| formula | space group | case | functional | remark | result | observed |
|---|---|---|---|---|---|---|
| wurtzite ZnO | P6_3mc, no. 186 | at 2 gigapascals | HSE06@PBE | - | calculated band gap 2.6 eV | ZnO (wurtzite, P63mc) at ambient pressure: band gap 3.37 eV |
| tetragonal CuTlSe2 | I-42d, no. 122 | - | r²SCAN | - | lattice constant a 5.892 Å; lattice constant c 11.85 Å; density 6.878 g/cm³; mean distance to the nearest neighbour 2.488 Å | a = 5.844, c = 11.65 Å (chalcopyrite, 298 K, low-temperature form), density 7.11 g/cm³ (chalcopyrite, low-temperature form) |
| cubic Laves phase LaIr2 | - | - | GGA-PBE | doubtful | density of states within about 0.2 eV of the Fermi level 0.552 states/eV per atom | - |
| cubic Cs2GeF6 | Fm-3m, no. 225 | - | LDA | - | formation energy -3.0 eV per atom | - |